With transition-state theory on r²SCAN+rVV10, we obtain for the reaction Si-N + H2 → Si-H + H-N of one molecule with one Si-N bond in a-SiN:H ([H] = 20 at.%, cell composition Si<sub>44</sub>N<sub>62</sub>H<sub>26</sub>) (scission of a representative 1.8 Å bond, with 4 N around the attacked silicon and 3 Si around the leaving nitrogen, whose other bonds lie 113° and 140° from it) (remark: not checked against measurements; the glass is a bond-switching model; no tunnelling or back reaction) a log10 of the prefactor in s⁻¹ (including the zero-point term, 25 °C) of 11.8, a log10 of the rate constant in s⁻¹ (once the molecule is beside the bond, 400 °C) of -6.3, a log10 of the rate per bond in s⁻¹ (in equilibrium with the gas at 1 bar, 400 °C) of -12.7, a log10 of the prefactor in s⁻¹ (including the zero-point term, 400 °C) of 11.8, a log10 of the rate constant in s⁻¹ (once the molecule is beside the bond, 900 °C) of 1.2 and a log10 of the rate per bond in s⁻¹ (in equilibrium with the gas at 1 bar, 900 °C) of -4.6.
With transition-state theory on r²SCAN+rVV10, we obtain for the reaction Si-O + HF → Si-F + H-O of one molecule with one Si-O bond in borosilicate glass with four B to 15 Si (modelled as Si30B8O72) (at one 1.63 Å bond picked as typical, with the attacked Si bonded to 4 O, and the leaving O to 2 Si at an angle of 124° to the bond) (remark: not checked against measurements; the glass is a bond-switching model; the highest of 2 saddles; no tunnelling or back reaction) a log10 of the prefactor in s⁻¹ (including the zero-point term, 25 °C) of 12.8, a log10 of the rate constant in s⁻¹ (once the molecule is beside the bond, 400 °C) of 2.0, a log10 of the rate per bond in s⁻¹ (in equilibrium with the gas at 1 bar, 400 °C) of -1.7, a log10 of the prefactor in s⁻¹ (including the zero-point term, 400 °C) of 12.2, a log10 of the rate constant in s⁻¹ (once the molecule is beside the bond, 900 °C) of 6.1 and a log10 of the rate per bond in s⁻¹ (in equilibrium with the gas at 1 bar, 900 °C) of 1.4.
Calculations on the reaction B-O + HCl → B-Cl + H-O of one molecule with one B-O bond in borophosphosilicate glass (Si<sub>28</sub>B<sub>6</sub>P<sub>4</sub>O<sub>75</sub>, B:P:Si = 3:2:14) (one scissile bond (1.37 Å, chosen for a low TS), attacked B center bound to 3 O, leaving-group O to 1 B and 1 Si at 127° to the scissile bond) with transition-state theory on r²SCAN+rVV10 (remark: not checked against measurements; the glass is a bond-switching model; the attacked bond doesn't fully break; no tunnelling or back reaction) yield a log10 of the prefactor in s⁻¹ (including the zero-point term, 900 °C) of 12.8.
With transition-state theory on r²SCAN+rVV10, we obtain for the reaction Si-CH3 + HF → Si-F + CH4 of one molecule with one Si-CH3 bond in organosilicate glass (SiCOH) with two methyl groups to three Si (modelled as Si27C18O45H54) (at one 1.83 Å bond picked for a low transition state, with the attacked Si bonded to 3 O and 1 C, and the leaving C to 3 H and 1 Si at angles of 109°, 110° and 113° to the bond) (remark: not checked against measurements; the glass is a bond-switching model; no tunnelling or back reaction) a log10 of the prefactor in s⁻¹ (including the zero-point term, 900 °C) of 12.6.